First-principles data

monoclinic hafnium(IV) oxide, ruthenium at the hafnium position, charge 0, spin 1, about C1 symmetry | PBEsol on HSE06 geometries | total hafnium spin population: 0.04 electrons | total oxygen spin population: 0.54 electrons | total ruthenium spin population: 1.43 electrons